Relaxed structures from a DFT study of the etch step *PH + HBr(g) → Br (on 1 Ga) + *PH-H (HBr splitting its H-Br bond; once the site has reacted with 1 HBr) on bare GaP(110)

They can include metastable forms and reference structures, such as a clean host or a free molecule. Learned potentials proposed many of the starting structures, and made any amorphous part.

A slab (Br2Ga30H2P30), relaxed in r2SCAN+rVV10 with the first 24 atoms held:
64
Lattice="11.5331 0 0 0 10.8735 0 0 0 25" pbc="T T F"
P 1.923 1.507 6
P 5.767 1.509 6
P 9.61 1.507 6
P 1.922 6.945 6.001
P 5.767 6.945 6
P 9.611 6.945 6.001
Ga 0 0.376 6.609
Ga 3.845 0.375 6.609
Ga 7.688 0.375 6.609
Ga 0 5.812 6.609
Ga 3.845 5.813 6.609
Ga 7.689 5.813 6.609
Ga 1.923 2.694 8.055
Ga 5.767 2.695 8.055
Ga 9.611 2.694 8.055
P 0 4.058 8.123
P 3.844 4.06 8.124
P 7.689 4.06 8.124
Ga 1.922 8.131 8.055
Ga 5.767 8.131 8.055
Ga 9.611 8.131 8.055
P 0 9.496 8.125
P 3.844 9.496 8.125
P 7.689 9.496 8.125
P 1.92 1.369 10.042
P 5.767 1.355 10.016
P 9.613 1.369 10.042
Ga 0 5.433 10.047
Ga 3.835 5.456 10.038
Ga 7.699 5.456 10.038
P 1.912 6.827 10.047
P 9.621 6.827 10.047
P 5.766 6.826 10.053
Ga 0 10.864 10.057
Ga 3.833 10.861 10.064
Ga 7.701 10.86 10.065
Ga 5.767 2.775 11.887
P 3.818 4.06 11.947
P 7.715 4.06 11.947
Ga 1.918 2.659 12.035
Ga 9.615 2.659 12.035
P 0 4.034 11.952
Ga 1.923 8.133 12.043
Ga 9.61 8.133 12.043
P 0 9.509 12
P 3.842 9.502 11.989
P 7.691 9.502 11.989
Ga 5.767 8.13 12.058
Ga -0.001 0.389 13.536
Ga 0 5.783 13.464
Ga 3.833 5.804 13.47
Ga 7.7 5.805 13.47
P 5.767 1.341 13.743
Ga 3.716 0.148 13.764
Ga 7.815 0.148 13.764
P 1.906 1.543 14.118
P 9.626 1.543 14.118
P 1.911 6.923 14.088
P 5.766 6.897 14.09
P 9.623 6.923 14.088
H 5.768 2.179 14.883
Br 4.056 9.759 15.901
H 5.762 9.751 15.862
Br 7.476 9.76 15.9
